First-principles data

| crystal | symmetry | functional | result |
|---|---|---|---|
| chalcopyrite CuGaSe2 | I-42d | DFT-r2SCAN | Ga quadrupolar coupling magnitude 1.06 MHz; highest nuclear quadrupole resonance frequency of gallium 0.529 MHz; main component Vzz of the EFG tensor at Se -17.2 ×10²¹ V/m²; electric field gradient asymmetry η at the selenium nucleus 0.76 |
| tetragonal Sr2Au4ZnAl3 | P-4m2 | DFT-r2SCAN | Zn quadrupolar coupling magnitude 11.3 MHz; highest nuclear quadrupole resonance frequency of zinc 3.40 MHz |
| monoclinic NaBa2ReN4 | P2_1/m | DFT-r2SCAN | Re quadrupolar coupling magnitude 236 MHz; highest nuclear quadrupole resonance frequency of rhenium 69.2 MHz |
| rhombohedral EuGdSe2 | R-3m | r2SCAN+rVV10 | Gd quadrupolar coupling magnitude 9.47 MHz; highest nuclear quadrupole resonance frequency of gadolinium 4.73 MHz; main component Vzz of the EFG tensor at Se -0.08 ×10²¹ V/m²; electric field gradient asymmetry η at the selenium nucleus 0.00 |
| rhombohedral Eu2BN2Br | R-3m | DFT-r2SCAN | B quadrupolar coupling magnitude 3.46 MHz; highest nuclear quadrupole resonance frequency of boron 1.73 MHz; main component Vzz of the EFG tensor at N -0.43 ×10²¹ V/m²; electric field gradient asymmetry η at the nitrogen nucleus 0.00; N quadrupolar coupling magnitude 0.212 MHz; highest nuclear quadrupole resonance frequency of nitrogen 0.159 MHz |
| orthorhombic LaIrAl | Pnma | DFT-r2SCAN | Al quadrupolar coupling magnitude 3.01 MHz; highest nuclear quadrupole resonance frequency of aluminum 0.880 MHz |
| monoclinic C13H19NO4S | P2_1 | r2SCAN+rVV10 | S quadrupolar coupling magnitude 7.75 MHz; highest nuclear quadrupole resonance frequency of sulfur 4.00 MHz |
| orthorhombic SrEuO(BO3) | Pnma | DFT-r2SCAN | B quadrupolar coupling magnitude 2.63 MHz; highest nuclear quadrupole resonance frequency of boron 1.32 MHz |
| MgC20N2F28 | P-1 | r2SCAN+rVV10 | N quadrupolar coupling magnitude 5.60 MHz; highest nuclear quadrupole resonance frequency of nitrogen 5.42 MHz |
| cubic Ho3Ni6Al2 | Im-3m | DFT-r2SCAN | Al quadrupolar coupling magnitude 7.54 MHz; highest nuclear quadrupole resonance frequency of aluminum 2.26 MHz |
| monoclinic C15H14INO | P2_1 | r2SCAN+rVV10 | N quadrupolar coupling magnitude 4.16 MHz; highest nuclear quadrupole resonance frequency of nitrogen 3.17 MHz; main component Vzz of the EFG tensor at I 107 ×10²¹ V/m²; electric field gradient asymmetry η at the iodine nucleus 0.09; I quadrupolar coupling magnitude 1785 MHz; highest nuclear quadrupole resonance frequency of iodine 535 MHz |
| Ba2Ta2S7 | C2/m | r2SCAN+rVV10 | Ta quadrupolar coupling magnitude 952 MHz; highest nuclear quadrupole resonance frequency of tantalum 200 MHz |
| tetragonal Ca2RuZnN | P4/mmm | DFT-r2SCAN | Ru quadrupolar coupling magnitude 222 MHz; highest nuclear quadrupole resonance frequency of ruthenium 66.5 MHz; main component Vzz of the EFG tensor at Zn -3.01 ×10²¹ V/m²; electric field gradient asymmetry η at the zinc nucleus 0.00; Zn quadrupolar coupling magnitude 8.87 MHz; highest nuclear quadrupole resonance frequency of zinc 2.66 MHz |
| trigonal HgCrIO6 | P312 | DFT-r2SCAN | I quadrupolar coupling magnitude 69.6 MHz; highest nuclear quadrupole resonance frequency of iodine 20.9 MHz; main component Vzz of the EFG tensor at O 13.3 ×10²¹ V/m²; electric field gradient asymmetry η at the oxygen nucleus 0.65; O quadrupolar coupling magnitude 8.22 MHz; highest nuclear quadrupole resonance frequency of oxygen 2.30 MHz |
| orthorhombic Ba2InGeTe5 | Cmc2_1 | r2SCAN+rVV10 | Ge quadrupolar coupling magnitude 36.2 MHz; highest nuclear quadrupole resonance frequency of germanium 6.03 MHz |
| tetragonal NiPdAu | P4/nmm | DFT-r2SCAN | Pd quadrupolar coupling magnitude 4.17 MHz; highest nuclear quadrupole resonance frequency of palladium 1.25 MHz |
| orthorhombic MnV2O5 | Cmcm | r2SCAN+U | V quadrupolar coupling magnitude 5.50 MHz; highest nuclear quadrupole resonance frequency of vanadium 1.12 MHz |
| trigonal Na3Tl(TeO3)2 | P-3 | DFT-r2SCAN | O quadrupolar coupling magnitude 6.44 MHz; highest nuclear quadrupole resonance frequency of oxygen 1.93 MHz |
| Sc3Zr3MnTe2 | P-62m | DFT-r2SCAN | Zr quadrupolar coupling magnitude 13.2 MHz; highest nuclear quadrupole resonance frequency of zirconium 3.73 MHz; main component Vzz of the EFG tensor at Mn -1.23 ×10²¹ V/m²; electric field gradient asymmetry η at the manganese nucleus 0.00; Mn quadrupolar coupling magnitude 9.85 MHz; highest nuclear quadrupole resonance frequency of manganese 2.96 MHz |
| hexagonal ZrNiAs | P-6m2 | DFT-r2SCAN | Ni quadrupolar coupling magnitude 7.67 MHz; highest nuclear quadrupole resonance frequency of nickel 3.83 MHz; main component Vzz of the EFG tensor at As 0.16 ×10²¹ V/m²; electric field gradient asymmetry η at the arsenic nucleus 0.00; As quadrupolar coupling magnitude 1.22 MHz; highest nuclear quadrupole resonance frequency of arsenic 0.611 MHz |
| monoclinic Ca2TaMoO6 | C2/m | r2SCAN+U | Ta quadrupolar coupling magnitude 318 MHz; highest nuclear quadrupole resonance frequency of tantalum 68.1 MHz; main component Vzz of the EFG tensor at Mo -1.98 ×10²¹ V/m²; electric field gradient asymmetry η at the molybdenum nucleus 0.54; Mo quadrupolar coupling magnitude 1.05 MHz; highest nuclear quadrupole resonance frequency of molybdenum 0.301 MHz |
| ZrAl2Si | Cmcm | DFT-r2SCAN | Al quadrupolar coupling magnitude 0.807 MHz; highest nuclear quadrupole resonance frequency of aluminum 0.224 MHz; main component Vzz of the EFG tensor at Si 4.57 ×10²¹ V/m²; electric field gradient asymmetry η at the silicon nucleus 0.44 |
| LaEuGa3O7 | Cmm2 | DFT-r2SCAN | Eu quadrupolar coupling magnitude 388 MHz; highest nuclear quadrupole resonance frequency of europium 115 MHz |
| monoclinic CaSbF5 | P2_1/c | DFT-r2SCAN | Sb quadrupolar coupling magnitude 385 MHz; highest nuclear quadrupole resonance frequency of antimony 115 MHz |